First-principles data

Compound, Symmetry, System, Functional, Remark, Result
TiCu2Al, P63/mmc, (0001) in-plane biaxial strain of +1.5%, revTPSS, -, density of states within about 0.2 eV of the Fermi level 0.423 states/eV per atom
NiAgB2F8, P-3m1, -, PBEsol+SOC, "doubtful: the average over energy may be far from the value at the Fermi level itself, and can even change the other way", density of states within about 0.4 eV of the Fermi level 0.293 states/eV per atom
Cu2CdSiSe4, Ama2, using the Cu2CdSiS4 cell parameters, SCAN+rVV10, -, density of states within about 0.4 eV of the Fermi level 0.201 states/eV per atom
TaV6, I4/mmm, -, r2SCAN, -, density of states within about 0.2 eV of the Fermi level 1.563 states/eV per atom